{"compound": "cubic Ga6Ni16Zr6Ge", "space_group": "Fm-3m, No. 225", "method": "PBE", "magnetic moment [μB per atom]": 0.00}
{"compound": "La3Cr5SiO14", "space_group": "P3", "method": "r2SCAN", "magnetic moment [μB per atom]": 0.65}
{"compound": "monoclinic NbCrS2Se2", "space_group": "P2/m, No. 10", "system": "+2.4% strain applied along the [010] axis", "method": "LDA", "magnetic moment [μB per atom]": 0.39}
{"compound": "monoclinic Co2LiP2O8", "space_group": "C2, No. 5", "method": "PBE+U", "magnetic moment [μB per atom]": 0.00}
{"compound": "TiHf2NbO8", "space_group": "Pmmm", "system": "-1.2% biaxial strain in the (100) plane", "method": "SCAN", "magnetic moment [μB per atom]": 0.04}
{"compound": "tetragonal ZrFe2SrO6", "space_group": "P4/mmm, No. 123", "method": "r²SCAN+rVV10", "magnetic moment [μB per atom]": 0.74}
{"compound": "rhombohedral Co3RuSi4", "space_group": "R3, No. 146", "system": "strained +1.5% in shear between [0001] and [1-100]", "method": "PBEsol", "magnetic moment [μB per atom]": 0.10}
{"compound": "monoclinic Fe3MnZn2O8", "space_group": "C2/m, No. 12", "method": "r2SCAN", "magnetic moment [μB per atom]": 0.07}